DFT results

DFT-HSE06 predicts that an arsenic interstitial defect (As$_{\mathrm{i}}$) in ordered In$_{0.125}$Al$_{0.875}$N [Cm, monoclinic] (chemically ordered alloy) (remark: a lower state may be missing; this method missed its lab check on levels) has a 0–0 transition energy for electron capture starting from charge state +1 of 2.46 eV, a Franck-Condon shift d$_{FC}$ for capture of an electron by a center of charge +1 of 0.70 eV, a mean phonon energy ħω for electron capture at q = +1 of 80 meV, a lower bound on the HR factor for electron capture at charge +1 of 8.7, a classical barrier for electron capture by multiphonon emission at a center of charge +1 of 1.10 eV and a peak emission energy E$_{em}$ for electron capture at charge +1 (if radiative) of 1.76 eV.
DD-RSH-CAM gives a platinum interstitial defect (Pt$_{\mathrm{i}}$) in anatase titanium dioxide (remark: a lower state may be missing; an unsure finite-size correction; the carriers may be the host's own; a charge may not be stable; this method missed its lab check on levels) a 0–0 transition energy for electron capture starting from charge state +5 of 4.01 eV, a Franck-Condon shift d$_{FC}$ for capture of an electron by a center of charge +5 of 1.08 eV, a mean phonon energy ħω for electron capture at q = +5 of 68 meV, a lower bound on the HR factor for electron capture at charge +5 of 15.7, a classical barrier for electron capture by multiphonon emission at a center of charge +5 of 2.00 eV and a peak emission energy E$_{em}$ for electron capture at charge +5 (if radiative) of 2.93 eV.
DFT-HSE06 predicts that a carbon dopant on an oxygen site (C$_{\mathrm{O}}$) in ZrO$_2$ (zirconium dioxide) [Pca2$_1$, orthorhombic] (Wyckoff 4a site, coordinated by 3 Zr and 1 O, mean neighbour distance 2.23 Å) has an E$_{ZPL}$ (hole capture, initial charge +2) of 2.91 eV, a d$_{FC}$ (hole capture, initial charge state +2) of 1.44 eV, a luminescence peak if a centre of charge +2 captures a hole radiatively of 1.47 eV and a luminescence band width at 300 K for capture of a hole by the defect with charge +2 of 0.79 eV.
r²SCAN with HSE06 band edges + a polaron self-interaction correction gives a gadolinium dopant on a silicon site (Gd$_{\mathrm{Si}}$) in sinoite (disilicon dinitride oxide) (remark: this method missed its lab check on levels) a 0–0 transition energy for electron capture starting from charge state 0 of 4.93 eV, a Franck-Condon shift d$_{FC}$ for capture of an electron by a center of charge 0 of 1.27 eV, a mean phonon energy ħω for electron capture at q = 0 of 77 meV, a classical barrier for electron capture by multiphonon emission at a center of charge 0 of 2.63 eV and a free-to-bound emission linewidth at 300 K (electron capture in charge state 0) of 0.78 eV.
DD-RSH-CAM predicts that a zinc dopant on a silicon site (Zn$_{\mathrm{Si}}$) in 3C-silicon carbide (remark: a charge may not be stable) has a 0–0 transition energy for electron capture starting from charge state 0 of 1.47 eV, a Franck-Condon shift d$_{FC}$ for capture of an electron by a center of charge 0 of 0.31 eV, a mean phonon energy ħω for electron capture at q = 0 of 67 meV, a lower bound on the HR factor for electron capture at charge 0 of 4.7, a classical barrier for electron capture by multiphonon emission at a center of charge 0 of 1.09 eV and a peak emission energy E$_{em}$ for electron capture at charge 0 (if radiative) of 1.16 eV.
DD-RSH-CAM predicts that Mo on Mg's site in MgAl2O4 spinel [Fd-3m] has an E$_{ZPL}$ (hole capture, initial charge +1) of 5.16 eV, a d$_{FC}$ (hole capture, initial charge state +1) of 1.50 eV, an average vibrational quantum for hole capture by a center of charge +1 of 88 meV, a Huang–Rhys factor S (lower bound, hole capture, q = +1) of 17.0, a classical hole capture barrier (q = +1) of 2.24 eV and a luminescence peak if a centre of charge +1 captures a hole radiatively of 3.67 eV.
r²SCAN with HSE06 band edges gives Br on Ge's site in GeSi3 [P-4m2] (an ordered alloy) (remark: this method missed its lab check on levels) an E$_{ZPL}$ (hole capture, initial charge 0) of 0.72 eV.
r²SCAN with HSE06 band edges predicts that a cadmium dopant on a tin site (Cd$_{\mathrm{Sn}}$) in rutile tin dioxide [P4$_2$/mnm, tetragonal] has a 0–0 transition energy for electron capture starting from charge state 0 of 1.53 eV, a Franck-Condon shift d$_{FC}$ for capture of an electron by a center of charge 0 of 0.53 eV, a mean phonon energy ħω for electron capture at q = 0 of 64 meV, a lower bound on the HR factor for electron capture at charge 0 of 8.2, a classical barrier for electron capture by multiphonon emission at a center of charge 0 of 0.48 eV and a free-to-bound emission linewidth at 300 K (electron capture in charge state 0) of 0.47 eV.
DFT-HSE06 gives Rh on Si's site in alpha-Si3N4 [P31c] (on the 6c site with 4 N neighbours at a mean 1.74 Å) a 0–0 transition energy for electron capture starting from charge state 0 of 3.51 eV, a Franck-Condon shift d$_{FC}$ for capture of an electron by a center of charge 0 of 0.79 eV, a mean phonon energy ħω for electron capture at q = 0 of 103 meV, a lower bound on the HR factor for electron capture at charge 0 of 7.7, a classical barrier for electron capture by multiphonon emission at a center of charge 0 of 2.34 eV and a peak emission energy E$_{em}$ for electron capture at charge 0 (if radiative) of 2.72 eV.
r²SCAN with HSE06 band edges predicts that an arsenic interstitial defect (As$_{\mathrm{i}}$) in ferroelectric orthorhombic hafnia (remark: a lower state may be missing) has an E$_{ZPL}$ (hole capture, initial charge -1) of 3.28 eV, a d$_{FC}$ (hole capture, initial charge state -1) of 1.35 eV and a luminescence band width at 300 K for capture of a hole by the defect with charge -1 of 0.68 eV.
DD-RSH-CAM predicts that an antimony dopant on an yttrium site (Sb$_{\mathrm{Y}}$) in YAl$_3$N$_4$ [Cm, monoclinic] (chemically ordered alloy) (remark: a charge may not be stable) has an E$_{ZPL}$ (hole capture, initial charge +1) of 3.12 eV, a d$_{FC}$ (hole capture, initial charge state +1) of 1.18 eV, an average vibrational quantum for hole capture by a center of charge +1 of 61 meV, a Huang–Rhys factor S (lower bound, hole capture, q = +1) of 19.2, a classical hole capture barrier (q = +1) of 0.80 eV and a luminescence peak if a centre of charge +1 captures a hole radiatively of 1.94 eV.
DD-RSH-CAM gives Ti on Zr's site in HfZrO4 [P-1] (an ordered alloy) (remark: this method missed its lab check on levels) an E$_{ZPL}$ (hole capture, initial charge -1) of 4.14 eV, a d$_{FC}$ (hole capture, initial charge state -1) of 1.11 eV, an average vibrational quantum for hole capture by a center of charge -1 of 75 meV, a Huang–Rhys factor S (lower bound, hole capture, q = -1) of 14.9, a classical hole capture barrier (q = -1) of 2.06 eV and a luminescence peak if a centre of charge -1 captures a hole radiatively of 3.03 eV.
DFT-HSE06 predicts that a copper dopant on a tungsten site (Cu$_{\mathrm{W}}$) in 2H-tungsten diselenide (remark: this method missed its lab check on levels) has a 0–0 transition energy for electron capture starting from charge state 0 of 0.96 eV, a Franck-Condon shift d$_{FC}$ for capture of an electron by a center of charge 0 of 0.07 eV, a peak emission energy E$_{em}$ for electron capture at charge 0 (if radiative) of 0.89 eV and a free-to-bound emission linewidth at 300 K (electron capture in charge state 0) of 0.14 eV.
r²SCAN+rVV10 with HSE06 band edges predicts that a gallium dopant on a molybdenum site (Ga$_{\mathrm{Mo}}$) in rhombohedral molybdenum disulphide (remark: this method missed its lab check on levels) has a 0–0 transition energy for electron capture starting from charge state 0 of 1.01 eV, a Franck-Condon shift d$_{FC}$ for capture of an electron by a center of charge 0 of 0.06 eV and a free-to-bound emission linewidth at 300 K (electron capture in charge state 0) of 0.13 eV.
DFT-HSE06 gives a nitrogen interstitial defect (N$_{\mathrm{i}}$) in yttrium aluminum garnet (YAG) (remark: a lower state may be missing; this method missed its lab check on levels) an E$_{ZPL}$ (hole capture, initial charge -1) of 3.38 eV, a d$_{FC}$ (hole capture, initial charge state -1) of 1.50 eV, an average vibrational quantum for hole capture by a center of charge -1 of 77 meV, a Huang–Rhys factor S (lower bound, hole capture, q = -1) of 19.4, a classical hole capture barrier (q = -1) of 0.59 eV and a luminescence peak if a centre of charge -1 captures a hole radiatively of 1.88 eV.
r²SCAN with HSE06 band edges predicts that a titanium dopant on a hafnium site (Ti$_{\mathrm{Hf}}$) in HfSiO$_4$ (hafnium silicate) [I4$_1$/amd, tetragonal] (remark: this method missed its lab check on levels) has an E$_{ZPL}$ (hole capture, initial charge -1) of 4.17 eV, a d$_{FC}$ (hole capture, initial charge state -1) of 0.85 eV, an average vibrational quantum for hole capture by a center of charge -1 of 88 meV, a Huang–Rhys factor S (lower bound, hole capture, q = -1) of 9.7, a classical hole capture barrier (q = -1) of 3.23 eV and a luminescence band width at 300 K for capture of a hole by the defect with charge -1 of 0.67 eV.
DFT-HSE06 gives a silicon dopant on a selenium site (Si$_{\mathrm{Se}}$) in 2H-molybdenum diselenide a 0–0 transition energy for electron capture starting from charge state 0 of 0.77 eV.
r²SCAN+rVV10 with HSE06 band edges predicts that a silver dopant on a tungsten site (Ag$_{\mathrm{W}}$) in 2H-tungsten disulfide (remark: a lower state may be missing) has an E$_{ZPL}$ (hole capture, initial charge -2) of 1.20 eV, a d$_{FC}$ (hole capture, initial charge state -2) of 0.04 eV and a luminescence band width at 300 K for capture of a hole by the defect with charge -2 of 0.11 eV.
r²SCAN with HSE06 band edges predicts that a hydrogen dopant on an oxygen site (H$_{\mathrm{O}}$) in α-quartz silica (remark: this method missed its lab check on levels) has an E$_{ZPL}$ (hole capture, initial charge 0) of 4.92 eV, a d$_{FC}$ (hole capture, initial charge state 0) of 1.66 eV, an average vibrational quantum for hole capture by a center of charge 0 of 102 meV, a classical hole capture barrier (q = 0) of 1.61 eV and a luminescence band width at 300 K for capture of a hole by the defect with charge 0 of 0.99 eV.
DFT-HSE06 predicts that a tungsten interstitial defect (W$_{\mathrm{i}}$) in ordered Ga$_{0.125}$Al$_{0.875}$N [Cm, monoclinic] (chemically ordered alloy) (remark: a lower state may be missing; this method missed its lab check on levels) has an E$_{ZPL}$ (hole capture, initial charge +1) of 2.92 eV, a d$_{FC}$ (hole capture, initial charge state +1) of 0.91 eV, a luminescence peak if a centre of charge +1 captures a hole radiatively of 2.01 eV and a luminescence band width at 300 K for capture of a hole by the defect with charge +1 of 0.62 eV.
DFT-HSE06 gives a cobalt dopant on a barium site (Co$_{\mathrm{Ba}}$) in tetragonal BTO (remark: the perfect host is probably unstable at 0 K; this method missed its lab check on levels) a 0–0 transition energy for electron capture starting from charge state +1 of 1.79 eV, a Franck-Condon shift d$_{FC}$ for capture of an electron by a center of charge +1 of 1.73 eV, a mean phonon energy ħω for electron capture at q = +1 of 71 meV, a lower bound on the HR factor for electron capture at charge +1 of 24.3 and a classical barrier for electron capture by multiphonon emission at a center of charge +1 of 0.00 eV.
r²SCAN with HSE06 band edges gives Ir on Ga's site in zinc-blende GaAs [F-43m] a 0–0 transition energy for electron capture starting from charge state +1 of 0.81 eV.
DFT-HSE06 predicts that H on O's site in α-quartz GeO2 [P3121] (remark: a charge may not be stable; this method missed its lab check on levels) has an E$_{ZPL}$ (hole capture, initial charge 0) of 4.55 eV, a d$_{FC}$ (hole capture, initial charge state 0) of 1.89 eV, an average vibrational quantum for hole capture by a center of charge 0 of 51 meV, a classical hole capture barrier (q = 0) of 0.93 eV, a luminescence peak if a centre of charge 0 captures a hole radiatively of 2.65 eV and a luminescence band width at 300 K for capture of a hole by the defect with charge 0 of 0.84 eV.
DFT-HSE06 predicts that a zinc interstitial defect (Zn$_{\mathrm{i}}$) in ceria (cerium dioxide) [Fm$\bar{3}$m, cubic] (remark: a lower state may be missing; this method missed its lab check on levels) has an E$_{ZPL}$ (hole capture, initial charge +1) of 3.07 eV, a d$_{FC}$ (hole capture, initial charge state +1) of 0.81 eV, an average vibrational quantum for hole capture by a center of charge +1 of 65 meV, a Huang–Rhys factor S (lower bound, hole capture, q = +1) of 12.5, a classical hole capture barrier (q = +1) of 1.58 eV and a luminescence peak if a centre of charge +1 captures a hole radiatively of 2.26 eV.
DFT-HSE06 predicts that a niobium dopant on a germanium site (Nb$_{\mathrm{Ge}}$) in α-germanium telluride (remark: this method missed its lab check on levels) has a 0–0 transition energy for electron capture starting from charge state +1 of 0.56 eV, a Franck-Condon shift d$_{FC}$ for capture of an electron by a center of charge +1 of 0.12 eV, a mean phonon energy ħω for electron capture at q = +1 of 13 meV, a lower bound on the HR factor for electron capture at charge +1 of 9.3, a classical barrier for electron capture by multiphonon emission at a center of charge +1 of 0.39 eV and a peak emission energy E$_{em}$ for electron capture at charge +1 (if radiative) of 0.44 eV.
DD-RSH-CAM predicts that an iron interstitial defect (Fe$_{\mathrm{i}}$) in c-boron arsenide (remark: a lower state may be missing; this method missed its lab check on levels) has an E$_{ZPL}$ (hole capture, initial charge 0) of 1.19 eV, a d$_{FC}$ (hole capture, initial charge state 0) of 0.08 eV, a luminescence peak if a centre of charge 0 captures a hole radiatively of 1.11 eV and a luminescence band width at 300 K for capture of a hole by the defect with charge 0 of 0.15 eV.
r²SCAN with HSE06 band edges gives a hafnium dopant on an aluminum site (Hf$_{\mathrm{Al}}$) in CuAu-ordered Ga$_{0.5}$Al$_{0.5}$As (chemically ordered alloy) (remark: this method missed its lab check on levels) an E$_{ZPL}$ (hole capture, initial charge 0) of 1.44 eV, a d$_{FC}$ (hole capture, initial charge state 0) of 0.09 eV and a luminescence band width at 300 K for capture of a hole by the defect with charge 0 of 0.16 eV.
r²SCAN+rVV10 with HSE06 band edges predicts that a magnesium interstitial defect (Mg$_{\mathrm{i}}$) in α-arsenic selenide (remark: a lower state may be missing; a charge may not be stable) has an E$_{ZPL}$ (hole capture, initial charge +1) of 1.33 eV, a d$_{FC}$ (hole capture, initial charge state +1) of 0.14 eV, an average vibrational quantum for hole capture by a center of charge +1 of 22 meV, a Huang–Rhys factor S (lower bound, hole capture, q = +1) of 6.3, a classical hole capture barrier (q = +1) of 2.48 eV and a luminescence band width at 300 K for capture of a hole by the defect with charge +1 of 0.21 eV.
DFT-HSE06 gives selenium at a substitutional site (Se$_{\mathrm{Ge}}$) in Ge (germanium) (remark: an unsure finite-size correction; a charge may not be stable; this method missed its lab check on levels) a 0–0 transition energy for electron capture starting from charge state +2 of 0.48 eV.
DFT-HSE06 predicts that interstitial N in zinc-blende InP [F-43m] (remark: a lower state may be missing; this method missed its lab check on levels) has a 0–0 transition energy for electron capture starting from charge state +1 of 0.89 eV and a Franck-Condon shift d$_{FC}$ for capture of an electron by a center of charge +1 of 0.89 eV.
DD-RSH-CAM gives a magnesium interstitial defect (Mg$_{\mathrm{i}}$) in bixbyite yttria (remark: a lower state may be missing; this method missed its lab check on levels) an E$_{ZPL}$ (hole capture, initial charge +1) of 5.77 eV, a d$_{FC}$ (hole capture, initial charge state +1) of 1.22 eV, an average vibrational quantum for hole capture by a center of charge +1 of 53 meV, a Huang–Rhys factor S (lower bound, hole capture, q = +1) of 23.1, a classical hole capture barrier (q = +1) of 4.25 eV and a luminescence peak if a centre of charge +1 captures a hole radiatively of 4.55 eV.
DFT-HSE06 gives a nitrogen interstitial defect (N$_{\mathrm{i}}$) in Si (silicon) (remark: a lower state may be missing; this method missed its lab check on levels) a 0–0 transition energy for electron capture starting from charge state +1 of 0.64 eV.